Calculated properties

Meep, on r2SCAN gives orthorhombic NbNi2Zn [Pmmn, #59] a wire-grid polarisation extinction ratio for 365 nm light of 39.6 dB and a transmittance of the wire-grid polariser at a wavelength of 365 nm of 65 %.
Meep, on r2SCAN with the gap of HSE06 gives rhombohedral TiNb3O6 [R-3, #148] a wire-grid polarisation extinction ratio for 365 nm light of 20.1 dB and a transmittance of the wire-grid polariser at a wavelength of 365 nm of 70 %.
Meep, on r2SCAN predicts that orthorhombic Ta2MoCN2 [Amm2, #38] has a wire-grid polarisation extinction ratio for 365 nm light of 45.8 dB and a transmittance of the wire-grid polariser at a wavelength of 365 nm of 59 %.
Meep, on r2SCAN+U gives PdRh3Mo2O12 [Cmm2] (gap: HSE06, wavelength: 365, period: 100, width: 30, height: 150) a wire-grid polarisation extinction ratio for 365 nm light of 17.9 dB and a transmittance of the wire-grid polariser at a wavelength of 365 nm of 69 %.
Meep, on r2SCAN+rVV10 with the gap of G0W0@r2SCAN predicts that Li2MgCdBi2 [P-4m2] (gap: G0W0, wavelength: 365, period: 100, width: 30, height: 150) has a wire-grid polarisation extinction ratio for 365 nm light of 52.9 dB and a transmittance of the wire-grid polariser at a wavelength of 365 nm of 57 %.
Meep, on r2SCAN with the gap of HSE06 predicts that tetragonal LuScPt2Sb2 [P-4m2, #115] has a wire-grid polarisation extinction ratio for 365 nm light of 39.6 dB and a transmittance of the wire-grid polariser at a wavelength of 365 nm of 63 %.
Meep, on r2SCAN gives hexagonal TiMo3N4 [P63mc, #186] a wire-grid polarisation extinction ratio for 365 nm light of 33.6 dB and a transmittance of the wire-grid polariser at a wavelength of 365 nm of 65 %.
Meep, on r2SCAN gives hexagonal YInAl [P63/mmc, #194] a wire-grid polarisation extinction ratio for 365 nm light of 32.6 dB and a transmittance of the wire-grid polariser at a wavelength of 365 nm of 66 %.